Within AM05, Li2ScGaSe2Te2 in P1, triclinic is found to have a directionally averaged hole effective mass (harmonic mean) of 0.644 mₑ.
tetragonal calcium titanate (+1.5% uniaxial strain along [110]) was studied in hybrid DFT (HSE06) (remark: doubtful), where its directionally averaged hole effective mass (harmonic mean) equals 1.763 mₑ.
Within hybrid DFT (HSE06), CuFeBr<sub>2</sub>I<sub>2</sub> in P1, no. 1 (-1% biaxial strain in the (010) plane) is found to have a directionally averaged hole effective mass (harmonic mean) of 2.057 mₑ, a largest atomic spin magnetic moment of 3.928 Bohr magnetons, an elastic strain energy of 0.349 meV atom⁻¹ and a mean biaxial stress (tension positive) of -0.154 GPa.
C<sub>4</sub>H<sub>16</sub>Cl<sub>6</sub>N<sub>2</sub>Pt in Immm, no. 71 (at 8 GPa) was studied in r2SCAN+D3(BJ) (remark: doubtful: the cell isn't fully relaxed), where its directionally averaged hole effective mass (harmonic mean) equals 3.123 mₑ.
C14H16N2Se6 in P-1 (at 4 GPa) was studied in rVV10, where its directionally averaged hole effective mass (harmonic mean) equals 1.799 mₑ.
Within DFT (r2SCAN), Ga4SiC4 in P63mc (+1.5% biaxial strain in the (0001) plane) is found to have a directionally averaged hole effective mass (harmonic mean) of 0.466 mₑ and a mean biaxial stress (tension positive) of 6.433 GPa.
KMg<sub>3</sub>CdP<sub>3</sub> in Pmm2, no. 25 was studied in DFT (r2SCAN) (remark: doubtful), where its directionally averaged hole effective mass (harmonic mean) equals 0.644 mₑ.
Ge2Pb3ZnO6 in P4mm was studied in r2SCAN+rVV10, where its directionally averaged hole effective mass (harmonic mean) equals 0.877 mₑ.
Within PBEsol+D3(BJ), C<sub>10</sub>H<sub>6</sub>Cl<sub>2</sub>N<sub>2</sub>S<sub>2</sub> in P-1, no. 2 (at 1 GPa) is found to have a directionally averaged hole effective mass (harmonic mean) of 4.015 mₑ.
Within hybrid DFT (HSE06), Fe<sub>2</sub>Te<sub>3</sub>O<sub>12</sub> in P2<sub>1</sub>/c, no. 14 (remark: not the ground state; doubtful) is found to have a directionally averaged hole effective mass (harmonic mean) of 2.976 mₑ.
Ta3N5 in Cmcm was studied in WC, where its directionally averaged hole effective mass (harmonic mean) equals 0.529 mₑ.
Within r2SCAN+D3(BJ), C<sub>6</sub>H<sub>4</sub>BrNO in P2<sub>1</sub>, no. 4 (at 4 GPa) is found to have a directionally averaged hole effective mass (harmonic mean) of 3.172 mₑ.
Yb<sub>2</sub>H<sub>3</sub>Br in P-3m1, no. 164 was studied in EV93 (remark: 4f levels left out), where its directionally averaged hole effective mass (harmonic mean) equals 0.277 mₑ.